Calculated properties

| Formula | Symmetry | Method | Lowest Γ-point phonon frequency excluding acoustic modes (imaginary reported as negative) [cm^-1] |
|---|---|---|---|
| RhCoAl2 | P4/mmm | GGA-PBE | 164.7 |
| Ta2MoSi6 | C222 | PET-MAD-S 1.6 (machine-learned potential) | 131.3 |
| Hf5ZrN6 | P-62m | GGA-PBE | 135.1 |
| SrGa2Al2 | C2/m | GGA-PBEsol | 48.02 |
| Li2Au5 | C2/m | PET-OMAD-S (machine-learned potential) | 41.88 |
| Ni3Cd2Sn2 | C2/m | MACE-MPA-0 (machine-learned potential) | 57.31 |
| MnZnF2Cl2 | Cmmm | GGA-PBEsol | 63.68 |
| PtPdNi2 | Pmmm | GGA-PBE | 84.34 |
| InGaSe3 | R3m | PET-OMat-S+D3(BJ) (machine-learned potential) | 30.94 |
| In2GaAsSb2 | Imm2 | PET-MAD-S 1.6 (machine-learned potential) | 44.01 |
| Cd5S3SeTe | R3m | Stillinger-Weber (force field) | 41.82 |
| HfZrP2Cl2 | Pm | PET-OMat-S+D3(BJ) (machine-learned potential) | 89.96 |
| PdNiGe2 | P21/m | PET-OMat-S (machine-learned potential) | 86.49 |
| CuInSSe | Cc | PET-OMat-S (machine-learned potential) | 59.71 |
| Nb3VC2N2 | P-6m2 | PET-MAD-S 1.6 (machine-learned potential) | 120.0 |
| In5P4Sb | I-4m2 | PET-OMat-S (machine-learned potential) | 37.43 |
| PtCuAl4 | P4/mmm | PET-MAD-S 1.6 (machine-learned potential) | 130.1 |
| Y2Ni2Ge | Immm | PET-OMat-S (machine-learned potential) | 117.6 |
| BeGeAs2 | R3m | GGA-PBE | 73.15 |
| FeCo2Pd | P4mm | EAM (force field) | 122.6 |
| Sc4InN5 | I4/mmm | GGA-PBEsol | 87.32 |
| CoMoGe2 | P21 | PET-OMat-S (machine-learned potential) | 98.93 |
| Pb4SnS3Te2 | I4mm | PET-OMAD-S (machine-learned potential) | -30.62 |
| Au2WS4 | P-42m | MACE-MPA-0+D3(BJ) (machine-learned potential) | 24.70 |